Fe8Ti3O18 (Cm, #8) | r²SCAN+U | energy of formation: -2.1 eV per atom
Y3SiN4H (P63mc) | r²SCAN | theoretical least direct gap: 2.54 eV
ScZrTiFe6 (I-4m2, #119) | r²SCAN | largest atomic moment: 2.52 μB | magnetisation: 0.93 T | size of the spin polarisation at Fermi level: 14 %
CuMgAlTe3 (P2221, #17) | r²SCAN+rVV10 | energy of formation: -0.6 eV per atom
GdZrO4 (Pbam, #55) | r²SCAN | theoretical least direct gap: 4.35 eV
TiTeF8 (Pnma, #62) | r²SCAN+rVV10 | volume: 15 Å³ per atom
Fe3Al3Ge4 (Im-3m, #229) | r²SCAN | largest atomic moment: 1.89 μB | magnetisation: 0.00 T | size of the spin polarisation at Fermi level: 0.00 % | lead of parallel spins over the best other order: -57 meV per magnetic atom
MnCo2Al2B (P63/mmc, #194) | r²SCAN | net moment: 0.8 μB per atom
PbZn2O4 (Imma), (101) surface | r²SCAN | surface energy: 0.9 J/m²
NiCo3S4 (P-3m1, #164) | r²SCAN+rVV10 | volume: 14 Å³ per atom
KMo3O8 (C2/c) | r²SCAN+U | volume: 17 Å³ per atom
Nb3C3Sb (P4/mmm, #123) | r²SCAN | energy of formation: -0.5 eV per atom
V2Au3P3 (C2/m, #12) | r²SCAN+rVV10 | volume: 15 Å³ per atom
La2MnIrN4 (P3121, #152) | r²SCAN | density: 8.37 g/cm³ | energy above competing phases: 48 meV/atom | cohesive energy: 5.64 eV/atom | states at Fermi level: 0.21 per eV per atom
Ag4S4O7 (P1, #1) | a learned potential, on a structure that the potential relaxed and DFT didn't | volume by a learned potential, on a structure that it relaxed and DFT didn't: 15.39 Å³ per atom | formation energy by a learned potential, on a structure that it relaxed and DFT didn't: -0.838 eV per atom | energy above rivals by a learned potential, on a structure that it relaxed and DFT didn't: 38 meV per atom
CaAlIO6 (P312), (0001) surface | r²SCAN | ionization potential: 5.0 eV
TiTaB2N (P3m1, #156), (0001) surface | PBEsol | surface energy: 3.3 J/m²
Sr3N2 (Ia-3, #206) | r²SCAN | volume: 23 Å³ per atom
Ga2Ge3Bi5 (I4/mmm, #139) | r²SCAN+rVV10 | theoretical band gap: 0.0 eV
LuAlB2O6 (C2/c, #15) | r²SCAN | net moment: 0.0 μB per atom
NaAg(NO3)F (P212121, #19) | HSE06 | theoretical band gap: 4.1 eV
SrGe4 (R-3m, #166), (10-14) surface | r²SCAN | surface energy: 0.4 J/m²
KMnAs (P4/nmm) | r²SCAN+rVV10 | bulk modulus: 33 GPa
NbVS3 (P321, #150) | r²SCAN+rVV10 | density: 4.65 g/cm³ | energy above competing phases: 12 meV/atom | cohesive energy: 5.55 eV/atom
Bi2GeS5 (Cmc21, #36) | r²SCAN+rVV10 | volume: 25 Å³ per atom
cristobalite-type PON (I212121, #24) | diffusion Monte Carlo on cohesion (with LDA's fixed nodes, against r²SCAN) | correction by diffusion Monte Carlo to the cohesive energy: -0.01 eV per atom
AgF2 (P41212, #92) | PBE0 | net moment: 0.0 μB per atom
LiSiBO4 (Pc, #7) | evGW0 from r²SCAN | least direct gap by evGW0: 10.67 eV
Be2SiC2 (P-4m2, #115) | r²SCAN+rVV10 | density: 2.88 g/cm³ | energy above competing phases: 241 meV/atom | cohesive energy: 5.67 eV/atom
rock-salt ScN (Fm-3m), no spin | r²SCAN | energy of formation: -2.2 eV per atom [experimental value: ScN (Fm-3m): formation enthalpy -284.5 kJ/mol (single crystal, 298 K)]
LiCaGe3 (P-3m1, #164) | PBEsol | energy of formation: -0.4 eV per atom
Cr3ZnB (Cmcm, #63) | r²SCAN | net moment: 0.3 μB per atom